First-principles data

We ran MACE-MPA-0 (machine-learned potential) on the (11-20) surface of Ru2IrCo4 in R3m (6.5 Å film) and found that its surface energy per unit area is 2.40 J m-2.
When the (110) surface plane of Ba5Ga in P4/mmm (11.7 Å film) is calculated with GAM (remark: doubtful: it includes the strain energy of another functional's geometry), the surface energy per unit area is 0.36 J m-2.
When Nb substituting for Sn in BaB2SnO6 in R-3 (1 in 4) is calculated with revTPSS, the net spin magnetic moment per cell is 1 μ_B and the max. atomic spin moment ms is 0.737 μ_B.
When RuNi4Ga5 in P4/mmm is calculated with MACE-MPA-0 (machine-learned potential), the cell volume per atom is 12.8 Å3/atom.
When the (10-10) surface of SrNiCu2 in R-3m (5.9 Å film) is calculated with hybrid DFT (HSE06), the work function is 3.26 eV.
When the (10-11) surface plane of Mg2Rh3Ge2 in R-3m (3.6 Å film) is calculated with WC (remark: doubtful: it includes the strain energy of another functional's geometry), the surface energy per unit area is 1.74 J m-2.
When Sb substituting for Zr in Pb2ZrTiO6 in Cm (1 in 4) is calculated with DFT (PBEsol), the calculated largest energy gap near the Fermi level is 2.028 eV and the calculated energy separation between the highest filled and lowest empty states is 0.000 eV.
We ran r2SCAN+rVV10 on TiTaO4 in P2/c and found that its density of states within about 0.4 eV of the Fermi energy is 0.281 states/eV per atom, its spin polarization near the Fermi level is 92.85 % and its max. atomic spin moment ms is 0.702 μ_B.